Computed values

Calculations on the ZnxCd1−xSe (x = 0.4375)/Hg0.3125Cd0.0625Mg0.625S0.875Se0.125 interface, coherently strained to (001)-oriented InP with HSE06 with spin–orbit coupling yield an electron barrier from the first layer into the second of 0.0911 eV, a hole barrier from the first layer into the second of 0.526 eV, a calculated first layer's gap of 1.68 eV and a calculated second layer's gap of 2.30 eV.

With r²SCAN+rVV10, we obtain for a cubic PbTiO3(100)/cubic NaCl(100) junction a work of separation of 1.06 J/m², a shortest distance across of 2.53 Å and an interface dipole of -0.307 eV.

With r²SCAN+rVV10 with HSE06 band edges, we obtain for the monoclinic Ga2O3(100)/cubic MgSe(100) heterojunction a valence offset (film less substrate) of -2.62 eV and a conduction offset (film less substrate) of -0.986 eV.

Calculations on the monoclinic As2Te3(201)/tetragonal CuInSe2(110) heterojunction with r²SCAN+rVV10 with HSE06 band edges yield a valence offset (film less substrate) of -0.0534 eV and a conduction offset (film less substrate) of -0.130 eV.

Calculations on a cubic SrTe(100)/rhombohedral Ba2NF(0001) junction with r²SCAN+rVV10 yield a work of separation of 0.802 J/m², a shortest distance across of 2.31 Å and an interface dipole of 0.303 eV.

Calculations on a fcc Pt(111)/cubic NiMnSb(111) junction with r²SCAN+rVV10 yield a work of separation of 3.81 J/m², a shortest distance across of 2.41 Å and a contact potential of 2.03 eV.

With r²SCAN+rVV10 with HSE06 band edges, we obtain for the tetragonal LaOBr(001)/cubic Si(110) heterojunction, fit 2 a valence offset (film less substrate) of -2.48 eV and a conduction offset (film less substrate) of 1.42 eV.

With DFT (r2SCAN), we obtain for CsOCN (space group Ima2) a shear modulus of 8 GPa and a Young's modulus of 21 GPa.

With r²SCAN+rVV10 with HSE06 band edges, we obtain for the scheelite CaWO4(001)/rhombohedral Sb2Te3(0001) heterojunction a valence offset (film less substrate) of -3.59 eV and a conduction offset (film less substrate) of 1.78 eV.

Calculations on P63mc ZnO(11-20) on P42/nmc ZrO2(100), fit 2 with r²SCAN+rVV10 with HSE06 band edges yield a valence offset (film less substrate) of 1.05 eV and a conduction offset (film less substrate) of -2.12 eV.

Calculations on a cubic SrO(100)/rock-salt TbN(100) junction with r²SCAN+rVV10 yield a work of separation of 1.84 J/m², a shortest distance across of 2.48 Å and an interface dipole of -2.18 eV.

Calculations on an α-Al(111)/orthorhombic In4Se3(010) junction with r²SCAN+rVV10 (remark: this method failed a lab check: work of separation) yield a work of separation of 0.386 J/m².